First-principles data

When YCd4SbO4 [P4/mmm, No. 123] is calculated with PBE, the energy of formation is -1.20 eV/atom.

When an Al_{Mo} center in ordered W0.5Mo0.5OS [P-6m2, No. 187] (biaxially strained by -1% in the ordered crystal's own (0001) plane, 1 out of 4) is calculated with r2SCAN (remark: doubtful), the density of states within about 0.4 eV of the Fermi level is 0.265 states/eV per atom.

When a Zr_{Y} center in YSc4N5 [I4/mmm, No. 139] (1 out of 5) is calculated with r2SCAN, the density of states within about 0.4 eV of the Fermi level is 0.072 states/eV per atom.

We ran PBE on the (11-20) ordered Cd0.5Hg0.5Se0.5Te0.5 surface [R3m, No. 160] (9.1 Å thin film) and found that its electron affinity is 4.36 eV.